DFT results

α-cristobalite SiO₂ (101) with a trimethylsiloxy grafting density of 2.4 nm⁻² and a surface OH density of 2.4 nm⁻², N atom (in N2O; bonded to N, and to C of the surface; accepting an H bond from O) of reacted N2O (turned into CH3N2O (with CH3 from the slab, on Si)), coverage 0.61 per nm² / r2SCAN on r2SCAN+rVV10 geometries (remark: one of several forms of this termination; other products may be lower) / atoms-in-molecules (AIM) charge on N in the ground state -0.46 e
a-Ga-Zn-O (Ga:Zn = 2:1) containing an H_i defect, mean over sites / HSE06 + transition-state theory with r2SCAN prefactors (remark: a learned potential made the glass; not checked against measurements) / log10 of the hop rate (s⁻¹) for the lowest-barrier jump of metal-bound H to form a hydroxyl, charge state -1, 100 °C -7.2 / log10 of the hop rate (s⁻¹) for the lowest-barrier jump of metal-bound H to form a hydroxyl, charge state -1, 250 °C -1.4 / log10 of the hop rate (s⁻¹) for the lowest-barrier jump of metal-bound H to form a hydroxyl, charge state -1, 400 °C 1.9
monoclinic HfO2(010) between Mo(110) electrodes, Hf atom (bonded to 6 O at 2.03 to 2.33 Å; 2.9 Å into the monoclinic HfO2(010) from the electrode's outer plane) in a stack / r2SCAN (remark: one small model of the interface) / hafnium net charge from Bader partitioning of the ground-state density 2.46 e / screening charge (electrons gained) on the core-hole atom in bands within roughly 1 eV of EF 0.37
gas-phase reaction NbCl → Nb + Cl / a collision-limit estimate on ωB97M(2)//PBE0-D3(BJ) (remark: not checked against measurements; spin-orbit coupling is treated only roughly) / log10 of the upper limit to the high-pressure-limit rate constant (s⁻¹) at 200 °C -33.8 / log10 of the upper limit to the high-pressure-limit rate constant (s⁻¹) at 300 °C -25.3 / log10 of the upper limit to the high-pressure-limit rate constant (s⁻¹) at 400 °C -19.3
NiCl₂(10-14), reaction Ni* + 2 Cl* + 2 Hdmae(g) → Ni vacancy + Ni(dmae)2(g) + 2 HCl(g) (dmae = 2-dimethylaminoethoxide) at a top Ni atom (originally bonded to 5 Cl), 1.44 nm² cell / r2SCAN+rVV10 (remark: this method missed its lab check on which materials etch; another spin state is close in energy) / ΔE_rxn per atom removed (overall reaction) 3.01 eV
Si-terminated TaSi₂(10-12) with one Ta atom 0.8 Å below the surface replaced by Ru / RPBE on rescaled rev-vdW-DF2 geometries (remark: the same calculation in rev-vdW-DF2 missed its lab check on pure metals) / Ru_Ta defect formation energy with chemical potentials from solid Ru and solid Ta -0.27 eV / ΔE_seg (this site minus the equivalent site at 4.2 Å depth) -0.91 eV
InGaZnO₄ (IGZO) (space group P2/m), vacancy–nitrogen complex (v_O–N_O), Ga and Zn ordered in rows, charge -1, on the O site with 2 Ga at 1.88 to 2.15 Å and 2 Zn at 1.97 Å and the O site with 2 Ga at 1.90 Å and 2 Zn at 1.99 to 2.34 Å / r2SCAN / Zn Bader charge (one atom, 1.5 Å from the defect center) 1.13 e / Ga Bader charge (one atom, 1.7 Å from the defect center) 1.79 e / Ga Bader charge (one atom, 2.5 Å from the defect center) 1.21 e / O Bader charge (one atom, 2.5 Å from the defect center) -1.30 e / Zn Bader charge (one atom, 2.6 Å from the defect center) 0.99 e / O Bader charge (one atom, 2.6 Å from the defect center) -1.30 e
Mg and Hf co-doped wurtzite GaN (16.7% and 16.7% of cation sites, respectively), stress-free, one quasi-random Ga32Mg8Hf8N48 cell / LDA (remark: not checked against measurements) / stiffened longitudinal acoustic velocity along c 6.48 km s⁻¹
ZnF2(110) with one added ZnF2 unit, reaction Zn(CH3)* + F* → ZnF(CH3)(g) at the added Zn atom (originally bonded to 5 F), 1.65 nm² cell / r2SCAN+rVV10 (remark: not checked against measurements) / desorption energy of the etching product 1.76 eV
beta-gallium oxide, hydrogen–beryllium complex (Hᵢ–Be_Ga), charge +1, at a 4-fold site of Ga, C1 symmetry, local vibrational mode: the 3rd highest of 3, mainly a stretch of O-Be / r2SCAN (remark: its lab check passed, but had no case like this; a nearby empty level may soften the modes too much; may lie within the host's longitudinal optical band) / harmonic wavenumber 825 cm-1
bare Cu(111), ordered monolayer of the thiol C6HF5S (R-SH → RS* + ½ H2, R = pentafluorophenyl), 3.04 molecules per nm², 1 per cell / r2SCAN+rVV10 on rev-vdW-DF2 geometries (remark: not checked against measurements; without the metal adatoms that real thiolates bind) / SAM formation energy per molecule vs the unfunctionalized surface and gas-phase precursor (negative if exothermic) -1.74 eV
oxidative attack of H₂O₂ on the Si–Si bond of Si(OH)₃–SiH₃ (a cluster representing silicon) in water, 2 further explicit waters, etchant at 1 mol/L, multistep oxidation / ωB97M-V/SMD//B3LYP-D4 (remark: this method missed its lab check) / electronic energy of the entrance-channel complex relative to the separated-reactant asymptote -38.4 kJ/mol / electronic energy of the first transition structure (Si–O formation accompanied by 2 H transfers) measured from the reactants at infinite separation 23.1 kJ/mol / electronic energy of adduct IM1 with respect to the separated reactants 22.3 kJ/mol / relative electronic energy of TS2 (H transfer, separated reactants as zero) 21.1 kJ/mol / ΔEel(separated reactants → adduct IM2) -3.6 kJ/mol / electronic energy of the third transition state relative to the separated reactants (Si-O forms, Si-Si breaks, O-O breaks and H transfer) 40.3 kJ/mol
TaBr₂⁻ formation by electron attachment to gas-phase TaOBr₂ with loss of a neutral oxygen atom / r2SCAN-D4//ωB97X-D3(BJ) (remark: not checked against measurements; a ground state's spin is unsure) / thermochemical threshold at 0 K 6.87 eV
surface reaction Al(C₂H₅)₂* + NiCl₂* ⟶ Al(C₂H₅)₂Cl* + NiCl* on the Al/Ni-terminated NiAl(110) slab / r2SCAN+rVV10//rev-vdW-DF2 (remark: the same calculation in rev-vdW-DF2 missed its lab check; the saddle is only one stage's, and another may be higher; DFT didn't follow the whole path) / E_act vs. separately adsorbed reactants 0.41 eV
monoclinic hafnium oxide (space group P2₁/c), interstitial titanium atom, net spin 1 μB at charge +1 and 0 μB at charge 0 / HISS (remark: the spin is unsure; the host also self-traps holes; such values missed their lab check) / vertical emission energy for radiative hole capture at charge state 0 4.90 eV
TiN (100), bare, tricarbonyl(trimethylenemethane)ruthenium adsorbed on a full inhibitor layer of thiophene (bound by thiophene → C4H3S* + ½ H2; 3.9 per nm²), less one molecule per cell,, 1.78 nm² cell / transition-state theory on optB88-vdW//r2SCAN+rVV10 (remark: not checked against measurements; with estimated vibrations) / Arrhenius activation energy for molecular desorption (250 °C) 1.29 eV / lg(k_des/s⁻¹), molecular desorption, T = 150 °C 2.1 / lg(k_des/s⁻¹), molecular desorption, T = 250 °C 5.0 / lg(k_des/s⁻¹), molecular desorption, T = 350 °C 7.0
HCOOH* dissociation to COOH* + H* on F/Mo(110) with 7.1 F atoms/nm², 1.12 nm² cell / optB88-vdW//rev-vdW-DF2 (remark: the same calculation in rev-vdW-DF2 missed its lab check on clean surfaces' barriers; the barrier may be too high, as the path starts above the reactants' lowest state; the layer rearranges into a higher form than its reference, and a lower one may exist; any barrier to entering the layer is left out) / saddle-point energy with respect to the gaseous reactant -0.74 eV
third transition state in the aqueous cleavage of the Si-N bond of Si(NHSiH3)2(OH)-NHSiH3 (a cluster model of silicon nitride) by water (helped by H2PO4⁻), 3 further explicit waters, etchant at 1 mol/L, associative path; at this point: Si-N breaks / ωB97M-V/SMD//B3LYP-D4 / Wiberg bond index of the Si–N bond to the leaving group 0.23 / net atomic charge of the silicon centre from intrinsic atomic orbitals 1.78 e / partial charge on the leaving nitrogen from intrinsic atomic orbital analysis -0.96 e
Si₀.₅Ge₀.₅(100)-(2×1) with the dangling bond of each dimer atom saturated by one H, PH3 adsorbed, 1.22 nm² cell / r2SCAN+rVV10 (remark: not checked against measurements; one random arrangement of the alloy) / adsorption energy of the intact molecule, negative when bound -0.23 eV
Ir on Pt's site beside a vacancy of S in free-standing monolayer 1T-PtS2 / HSE06 (remark: such sites, shapes and spins missed their lab check) / N_↑ − N_↓ (q = +1) 0.0 Bohr magnetons / dNN(Ir–S), q = +1 2.27 Å / q_Bader(Ir), charge state +1 0.50 e / N_↑ − N_↓ (q = 0) 1 Bohr magnetons / dNN(Ir–S), q = 0 2.28 Å / q_Bader(Ir), charge state 0 0.52 e
HfZrO4 (space group Pc), F on O's site next to interstitial H, polar orthorhombic phase, Hf and Zr in alternate (001) planes, charge +1, spin 1/2, on the O site with 1 Hf and 2 Zr at a mean 2.11 Å, about C1 symmetry, nucleus: Zr with 6 O at 2.10 to 2.40 Å and 1 F at 2.20 Å, with the most spin / HSE06 (remark: this charge is never the stable one) / atomic spin population (Voronoi partitioning) 0.460 electrons / local s-channel spin population (PAW-sphere projection) 0.040 electrons / local p-channel spin population (PAW-sphere projection) -0.001 electrons / d contribution to the site's PAW-sphere spin magnetisation 0.349 electrons / atomic f spin population ρf (PAW sphere) 0.001 electrons
NbC (niobium carbide) (space group Fm-3m), vacancy-mediated aluminum diffusion, on C's site, paired with a vacancy of C / optB86b-vdW on r2SCAN geometries (remark: not checked against measurements) / solute–vacancy binding enthalpy at 0 K (positive when the pair is bound) -0.09 eV
alpha-SnO (space group P4/nmm), Sb on Sn's site / r2SCAN+rVV10 with HSE06 band edges (remark: a further charge may be stable; this method missed its lab check) / most positive thermodynamically stable charge state 1 e / lower end of the stable charge-state range 0.00 e
gas-phase dissociation SnMeBr → SnBr + CH3 / PBE0-D3(BJ)//ωB97X-D3(BJ) (remark: not checked against measurements) / BDE at 0 K 2.29 eV